Calculated properties

## Ga2Au4Na (P21/c)
r2SCAN+rVV10 results
density: 12.53 g/cm³
energy above competing phases: -8 meV/atom
cohesive energy: 3.48 eV/atom
states at Fermi level: 0.20 per eV per atom

## NaCs2SbCl6 double perovskite (Fm-3m)
rev-vdW-DF2 results
density: 3.34 g/cm³
energy above competing phases: -2 meV/atom

## Ge2Te3 (R-3)
r2SCAN+D4 results
density: 5.12 g/cm³
energy above competing phases: 17 meV/atom

## CsCuTeS3 (P213)
r2SCAN+rVV10 results
density: 3.73 g/cm³
energy above competing phases: 7 meV/atom
cohesive energy: 3.33 eV/atom

## Al2ZnS4 (I-4)
r2SCAN results
density: 2.81 g/cm³
energy above competing phases: -23 meV/atom
cohesive energy: 4.12 eV/atom
experiment: Al2ZnS4 (wurtzite, P63mc): density 2.65 g/cm³

## Li2ThAs2 (P-3m1)
r2SCAN results
density: 5.87 g/cm³
energy above competing phases: -45 meV/atom
cohesive energy: 4.18 eV/atom

## AlYSi (Cmcm)
r2SCAN results
density: 4.07 g/cm³
energy above competing phases: -10 meV/atom
cohesive energy: 4.79 eV/atom
states at Fermi level: 0.28 per eV per atom

## Ba2YMgSb3 (P63/mmc)
r2SCAN results
density: 4.94 g/cm³
energy above competing phases: 97 meV/atom
cohesive energy: 3.64 eV/atom

## Co2Fe (I4/mmm)
r2SCAN results
density: 8.55 g/cm³
energy above competing phases: 7 meV/atom
cohesive energy: 4.85 eV/atom
states at Fermi level: 0.62 per eV per atom

## AuRbH3 (I4/mmm)
r2SCAN+rVV10 results
density: 6.13 g/cm³
energy above competing phases: -2 meV/atom
cohesive energy: 2.57 eV/atom

## Nb4TaScS18 (Pm)
vdW-DF-cx results
density: 4.41 g/cm³
energy above competing phases: 27 meV/atom
states at Fermi level: 0.19 per eV per atom

## Cs2BaCdBi2 (Pmc21)
r2SCAN+rVV10 results
density: 6.31 g/cm³
energy above competing phases: -15 meV/atom
cohesive energy: 2.40 eV/atom

## β-As2Te3
optB86b-vdW results
density: 6.29 g/cm³
experiment: As2Te3 (monoclinic, C2/m): density 6.25 g/cm³

## Ag2S (Pn-3m)
r2SCAN+rVV10 results
density: 5.34 g/cm³
energy above competing phases: 105 meV/atom
cohesive energy: 3.14 eV/atom
experiment: Ag2S (P21/c): cohesive energy 3.03 eV per atom (heats of formation); Ag2S (acanthite, III, monoclinic, P21/c): density 7.248 g/cm³ (298 K, X-ray density)

## CuSrPF (P4/nmm)
r2SCAN+rVV10 results
density: 5.07 g/cm³
energy above competing phases: 1 meV/atom
cohesive energy: 4.66 eV/atom
states at Fermi level: 0.16 per eV per atom

## Rb2Tl2HgMn5Te8 (P21212)
r2SCAN+rVV10 results
density: 6.00 g/cm³
energy above competing phases: 16 meV/atom
cohesive energy: 3.12 eV/atom

## Rb2Y2Al2OS6 (P-31m)
r2SCAN results
density: 3.27 g/cm³
energy above competing phases: 93 meV/atom
cohesive energy: 4.90 eV/atom

## Ir4Ga3Al (P4/mmm)
r2SCAN results
density: 15.18 g/cm³
energy above competing phases: 11 meV/atom
cohesive energy: 5.65 eV/atom
states at Fermi level: 0.25 per eV per atom

## BeMgSe2 (Pna21)
r2SCAN+rVV10 results
density: 3.75 g/cm³
energy above competing phases: 48 meV/atom
cohesive energy: 3.94 eV/atom

## CrUTiO6 (P312)
r2SCAN results
density: 6.94 g/cm³
energy above competing phases: 6 meV/atom
cohesive energy: 6.58 eV/atom

## Rb12Th6P2Se17 (P1)
r2SCAN+rVV10 results
density: 5.06 g/cm³
energy above competing phases: 52 meV/atom
cohesive energy: 4.43 eV/atom

## InSb2Se (C2/m)
rev-vdW-DF2 results
density: 6.18 g/cm³
energy above competing phases: 62 meV/atom
states at Fermi level: 0.22 per eV per atom

## Zr4Li2N5 (P-3m1)
r2SCAN results
density: 6.07 g/cm³
energy above competing phases: 14 meV/atom
cohesive energy: 6.18 eV/atom
states at Fermi level: 0.25 per eV per atom

## Ir3Lu5 (P63/mcm)
r2SCAN results
density: 13.97 g/cm³
energy above competing phases: 39 meV/atom
cohesive energy: 6.27 eV/atom
states at Fermi level: 0.45 per eV per atom

## LiCd5As3Se (Ibca)
r2SCAN+rVV10 results
density: 5.87 g/cm³
energy above competing phases: 33 meV/atom
cohesive energy: 2.38 eV/atom

## Pt5Si3 (C2/m)
r2SCAN results
density: 13.08 g/cm³
energy above competing phases: 88 meV/atom
cohesive energy: 5.96 eV/atom
states at Fermi level: 0.22 per eV per atom

## Al3Cu8Ni12B6 (Fm-3m)
r2SCAN results
density: 7.75 g/cm³
energy above competing phases: 87 meV/atom
cohesive energy: 4.86 eV/atom
states at Fermi level: 0.43 per eV per atom

## TiZrO4 (I41/a)
r2SCAN results
density: 5.23 g/cm³
energy above competing phases: 13 meV/atom
cohesive energy: 7.13 eV/atom
experiment: TiZrO4 (orthorhombic, Pbcn): density 5.15 g/cm³ (theoretical density from unit cell)

## TaYB4 (P6/mmm)
r2SCAN results
density: 8.39 g/cm³
energy above competing phases: -51 meV/atom
cohesive energy: 6.93 eV/atom
states at Fermi level: 0.15 per eV per atom

## AgAuGaAlTe4 (I-4)
r2SCAN+rVV10 results
density: 6.34 g/cm³
energy above competing phases: 26 meV/atom
cohesive energy: 3.27 eV/atom

## Cr3O4 (I41/amd)
r2SCAN+U results
density: 5.02 g/cm³
energy above competing phases: 81 meV/atom

## AlLa2I2 (P-3m1)
r2SCAN results
density: 4.81 g/cm³
cohesive energy: 3.93 eV/atom
states at Fermi level: 0.277 per eV per atom